DFT results

Formula, Space group, System, Functional, Tensile surface stress τ averaged over in-plane directions [N/m]
(110)-oriented MgFeSi₂O₆ surface, "C2/c, no. 15", O termination above Fe, r²SCAN+U, 1.7
(001)-oriented Magnéli phase Ti₈O₁₅ surface, -, O termination above Ti₂O, r²SCAN+U, 1.5
(010)-oriented intermetallic SrSn₄ surface, "Cmcm, no. 63", half a plane of Sn termination above Sn, r²SCAN, 0.0
(001)-oriented intermetallic LaAl₄ surface, "I4/mmm, no. 139", half a plane of La termination above Al, r²SCAN, 0.7
Sr3Si2As4, C2/c, "(11-1) surface, ending in SrAs over Sr", r²SCAN+rVV10, 0.2
Y2IrIn8, P4/mmm, "(113) surface, ending in 2 In over YIn", r²SCAN, 1.9
(110)-oriented intermetallic V₃Sn surface, "Cmcm, no. 63", Sn termination above V, r²SCAN, 1.1
(010)-oriented intermetallic La₂Pd₃Al₅ surface, "Ibam, no. 72", Al termination above LaPd, r²SCAN, 0.6
(001)-oriented intermetallic BaIn surface, "Cmcm, no. 63", BaIn termination above BaIn, r²SCAN, 1.0
MnFeCuGe₂ (manganese iron copper germanide), "Pmma, no. 51", "(001) surface, half a plane of Cu termination above Fe", r²SCAN, -0.3
rock-salt SnSb, Fm-3m, "(100) surface, ending in SnSb over SnSb", r²SCAN+rVV10, 0.4
(201̄)-oriented intermetallic CeCoAl surface, "C2/m, no. 12", Ce termination above Al, r²SCAN, 2.5
KCu₂VS₄ (potassium copper vanadium sulfide), "Ama2, no. 40", "(010) surface, S termination above K", r²SCAN, 0.2
WMnB (tungsten manganese boride), "Pnma, no. 62", "(001) surface, Mn termination above B", r²SCAN, 3.6
Sr₃CuFe₂O₈ (strontium copper iron oxide), "Pmmm, no. 47", "(001) surface, half a plane of CuO termination above O", r²SCAN, 2.2
Os2Al3, I4/mmm, "(103) surface, ending in Al over Os", r²SCAN, 4.2
RuNb3S6, P6322, "(0001) surface, ending in half a plane of Ru over 3 S", r²SCAN, -0.4
(110)-oriented intermetallic Tm₂Au₂In surface, "P4/mbm, no. 127", half a plane of In termination above Tm, r²SCAN, 0.6
TiVP (titanium vanadium phosphide), "Pnma, no. 62", "(100) surface, half a plane of P termination above V", r²SCAN, 2.7
Ag₃AuS₂ (silver gold sulfide), "R32, no. 155", "(022̄1) surface, S termination above Ag", r²SCAN, 0.3
Sr5InGe2, I4/mcm, "(101) surface, ending in half a plane of Sr over half a plane of In, half a plane of Sr and Ge", r²SCAN, 0.1
BaMg₂Sb₂ (barium magnesium antimonide), "P3̄m1, no. 164", "(101̄1) surface, Mg termination above Sb", r²SCAN+rVV10, 0.2
(101)-oriented intermetallic Sc₃Ag₄ surface, "I4/mmm, no. 139", half a plane of Sc termination above Ag and Sc, r²SCAN, 1.2
(110)-oriented A15 V₃Ge surface, "Pm3̄n, no. 223", half a plane of Ge termination above V, r²SCAN, 2.0